r2SCAN gives MgCu2SnTe3Se (Cm) a lowest optical phonon frequency at Γ (imaginary shown as negative) of 50.73 cm^-1.

PBEsol gives BaInAl₃ (F222, no. 22) a theoretical electronic band gap of 0.00 eV.